TASK on r2SCAN geometries predicts that Zn-substituted InAlP2 (P-4m2, 3.12% of In atoms replaced, dopant density 3.4×10²⁰ cm⁻³) (atomically ordered alloy, neutral dopants on a regular lattice, r2SCAN cell of the dopant-free crystal, SOC off) (remark: not checked against measurements) has a Fermi level below the valence band edge (undoped host with as many holes in rigid bands) of 0.155 eV and a density of states at the Fermi level (undoped host with as many holes in rigid bands) of 4.1e+21 per eV per cm³. HSE06 on r2SCAN geometries predicts that F-43m AlP containing 3.8×10²⁰ cm⁻³ of Be_Al defects (1.56% of Al sites) (non-SOC calculation, ordered array of neutral impurities, host at its undoped r2SCAN lattice constants) (remark: not checked against measurements) has a Fermi level below the valence band edge (undoped host with as many holes in jellium) of 0.086 eV. DFT (r2SCAN) gives F-43m SiGe containing 3.7×10²⁰ cm⁻³ of Zn_Si defects (1.56% of Si sites) (atomically ordered alloy, neutral dopants on a regular lattice, r2SCAN cell of the dopant-free crystal, SOC off) (remark: not checked against measurements) a Fermi level below the valence band edge (undoped host with as many holes in jellium) of 0.295 eV. DFT (r2SCAN) predicts that F-43m InAs containing 2.8×10²⁰ cm⁻³ of Ca_In defects (1.56% of In sites) (periodically arranged neutral impurities, cell dimensions from r2SCAN+rVV10 for the undoped crystal, no spin-orbit interaction) (remark: not checked against measurements) has a Fermi level below the valence band edge (undoped host with as many holes in jellium) of 0.115 eV. LAK on r2SCAN geometries gives AlAs (F-43m) at 6.25% Zn occupancy of the Al site (1.4×10²¹ Zn atoms per cm³) (non-SOC calculation, ordered array of neutral impurities, host at its undoped r2SCAN lattice constants) (remark: not checked against measurements) a Fermi level below the valence band edge of 0.200 eV and a Fermi level below the conduction band edge of 2.298 eV. HSE06 on r2SCAN geometries gives F-43m BAs containing 5.7×10²⁰ cm⁻³ of Mg_B defects (1.56% of B sites) (non-SOC calculation, ordered array of neutral impurities, host at its undoped r2SCAN lattice constants) (remark: not checked against measurements) a Fermi level below the valence band edge (undoped host with as many holes in jellium) of 0.253 eV. TASK on r2SCAN geometries predicts that F-43m AlP containing 3.8×10²⁰ cm⁻³ of Zn_Al defects (1.56% of Al sites) (non-SOC calculation, ordered array of neutral impurities, host at its undoped r2SCAN lattice constants) (remark: not checked against measurements) has a Fermi level below the valence band edge of 0.078 eV and a Fermi level below the conduction band edge of 2.502 eV. DFT (r2SCAN) predicts that F-43m GaSb containing 5.5×10²⁰ cm⁻³ of Zn_Ga defects (3.12% of Ga sites) (periodically arranged neutral impurities, cell dimensions from r2SCAN+rVV10 for the undoped crystal, no spin-orbit interaction) (remark: not checked against measurements) has a Fermi level below the valence band edge (undoped host with as many holes in rigid bands) of 0.254 eV and a density of states at the Fermi level (undoped host with as many holes in rigid bands) of 3.4e+21 per eV per cm³.